Within DFT-PBE, C7Nb6Ta in R-3m, #166 (ε_[11-20] = +2%, uniaxial) is found to have a c-axis lattice parameter of 54.10 Å, a mass density of 8.570 g/cm³, an avg. NN distance rNN of 2.232 Å, a minimum first-shell distance around Ta of 2.225 Å, a longest center-to-vertex distance in the Ta coordination polyhedron of 2.246 Å and an average transverse strain of -0.483 %.
In the lab, unstrained Si3N4 (α, P31c) shows a density of 3.2 g/cm³ (ceramic, hot pressed). In the lab, unstrained Si3N4 (α, hexagonal, P31c) shows a = 7.8 Å. Within DFT-PBE, α-Si3N4 in P31c (-3% biaxial strain in the (0001) plane) is found to have a length of lattice vector a of 7.575 Å, a c-axis lattice parameter of 5.764 Å, a mass density of 3.253 g/cm³, an avg. NN distance rNN of 1.716 Å, a minimum first-shell distance around N of 1.705 Å and a longest center-to-vertex distance in the N coordination polyhedron of 1.747 Å.
ordered In0.125Al0.875 in R-3m, #166 was studied in DFT (LDA), where its electronic DOS g(EF) equals 0.403 states/eV per atom.
YIr2 in Fd-3m (on the lattice of YAl2) was studied in DFT-PBE, where its electronic density of states near the Fermi level (within about 0.2 eV) equals 0.718 states/eV per atom.
O6ReW in Fm-3m, #225 was studied in DFT-PBE, where its mass density equals 6.976 g/cm³, its avg. NN distance rNN equals 1.897 Å, its length of lattice vector a equals 7.627 Å and its average Re-site bond length (6 nearest neighbors) equals 1.894 Å.
Within DFT (LDA), Cd2MnTe3 in Cm, #8 (ε_[010] = +3%, uniaxial) is found to have a computed band-gap energy of 1.10 eV.
Within r2SCAN+D3(BJ)+SOC, S2Se4Zr3 in P-3m1, #164 (cell parameters taken from Pt3S2Se4) is found to have an electronic density of states near the Fermi level (within about 0.2 eV) of 0.124 states/eV per atom.
HfSi4Ti2Zr in Pm, #6 (biaxial ε∥ = +2.25%, (010) plane) was studied in SevenNet-l3i5 (machine-learned potential), where its total energy per atom referenced to zero strain equals 11.08 meV/atom and its average of the two in-plane principal stresses (tension taken as positive) equals 4.612 GPa.